Computed values

TiMn$_{4}$Al$_{8}$ in I4/mmm, No. 139, +6.75% shear strain between [110] and [001] by r²SCAN => density of states within about 0.4 eV of the Fermi level 0.617 states/eV per atom
In8N7Sb in Cm by revPBE+D3(BJ) => density of states within about 0.4 eV of the Fermi level 0.088 states/eV per atom
In$_{3}$Li$_{5}$O$_{4}$ in Cm, No. 8 by GGA-PBE (remark: doubtful) => density of states within about 0.4 eV of the Fermi level 0.104 states/eV per atom
NbWMo$_{2}$Se$_{8}$ in Imm2, No. 44, +1.5% biaxial strain in the (010) plane, other dimensions held by GFN1-xTB (tight binding) => density of states within about 0.4 eV of the Fermi level 0.329 states/eV per atom
WMo$_{7}$N$_{8}$ in P-6m2, No. 187, +1% uniaxial strain along [0001], other dimensions held by GGA-PBEsol => density of states within about 0.4 eV of the Fermi level 0.402 states/eV per atom, energy relative to the unstrained cell 2.494 meV/atom, uniaxial stress, positive in tension 7.966 GPa
Pd$_{5}$Hg in P3m1, No. 156, -1% biaxial strain in the (11-20) plane by optB88-vdW (remark: doubtful) => density of states within about 0.4 eV of the Fermi level 1.186 states/eV per atom
V2AgO4 in I41/amd, spins alternating (110) planes by GGA-PBE => density of states within about 0.4 eV of the Fermi level 0.818 states/eV per atom, largest spin moment on one atom 1.309 μB, energy relative to the ferromagnetic start 40.65 meV per V atom
Mo$_{2}$WSe$_{9}$ in P-3m1, No. 164 by PBE+U => density of states within about 0.4 eV of the Fermi level 0.842 states/eV per atom
MnCo$_{2}$NiAl$_{4}$ in Cmmm, No. 65, Cmmm order with 71% unlike pairs by WC => density of states within about 0.4 eV of the Fermi level 0.558 states/eV per atom, spin polarisation near the Fermi level -22.60 %, largest spin moment on one atom 1.353 μB
Ba4As3 in I-43d by GGA-PBEsol => density of states within about 0.4 eV of the Fermi level 0.658 states/eV per atom
NbW3Se8 in Imm2, at 4 GPa by GGA-PBE (remark: doubtful) => density of states within about 0.4 eV of the Fermi level 0.262 states/eV per atom
Na$_{2}$Mn$_{2}$PAs in P4mm, No. 99, spins alternating (001) planes by revPBE => density of states within about 0.4 eV of the Fermi level 0.529 states/eV per atom, largest spin moment on one atom 1.610 μB